At the LDA level, the Co_Ni defect (site 2 of 7) in Ni13Cu3 (Amm2) (1 in 26) (remark: doubtful: it includes the strain energy of another functional's geometry) shows an energy of substitution of 0.07 eV. At the HSE06 level, Cd substituting for Pd (site 3 of 3) in PtPd5GeSi2 (Amm2) (1 in 20) (remark: doubtful: it includes the strain energy of another functional's geometry) shows an energy of substitution of 1.32 eV. According to vdW-DF2, the Cd_Tl defect (site 1 of 2) in FrTl3I4 (Cmmm) (1 in 12) (remark: doubtful: it includes the strain energy of another functional's geometry) has an energy of substitution of 1.30 eV. At the r2SCAN level, the Mg_Ag defect (13-fold site) in Ag4CuIn (P4/mmm) (1 in 16) (remark: doubtful) shows an energy of substitution of -0.41 eV. At the MACE-MPA-0 (machine-learned potential) level, the Cr_Mo defect (site 2 of 4) in VMo7 (P4/mmm) (1 in 28) shows an energy of substitution of 0.31 eV. At the PET-OMAD-S (machine-learned potential) level, In substituting for Ga in BaAu2GaGe (Cmme) (1 in 6) shows an energy of substitution of 0.15 eV. According to TM, the Mo_Ir defect in A15 Cr3Ir (1 in 8) (remark: doubtful: it includes the strain energy of another functional's geometry) has an energy of substitution of 0.85 eV. At the optB86b-vdW level, the Si_Pt defect in Pt (Fm-3m) (1 in 27) (remark: doubtful: it includes the strain energy of another functional's geometry) shows an energy of substitution of -1.26 eV. At the r²SCAN+D3(BJ)+SOC level, the Sc_Au defect in auricupride (AuCu3) (1 in 8) (remark: doubtful) shows an energy of substitution of -0.20 eV. According to TM, the Pb_Si defect (site 5 of 6) in Si3GeSn2 (P3m1) (1 in 18) (remark: doubtful: it includes the strain energy of another functional's geometry) has an energy of substitution of 1.07 eV. According to PBEsol, the I_Te defect in Hg4S2SeTe (I-42m) (1 in 4) has an energy of substitution of -0.21 eV. According to PET-MAD-S 1.6 (machine-learned potential), the As_Sb defect (5-fold site) in Sr2Rh4BiSb3 (C222) (1 in 9) has an energy of substitution of -0.24 eV. At the r²SCAN+rVV10+SOC level, the As_Si defect in Mn5Si3-type Zr5Si3 (1 in 12) (remark: doubtful: it includes the strain energy of another functional's geometry) shows an energy of substitution of -0.77 eV. At the PBEsol level, the Mo_Fe defect (next to 3 Fe and 5 Si) in Fe11Si5 (Pm-3m) (1 in 22) shows an energy of substitution of 1.11 eV. At the r2SCAN level, the Mo_Zr defect in ordered Hf1.5Zr0.5N (P-3m1) (1 in 6) shows an energy of substitution of 1.47 eV. At the HSE06 level, the Cu_Pd defect (site 1 of 3) in Ca6Pd5 (C2/m) (1 in 15) shows an energy of substitution of 1.51 eV.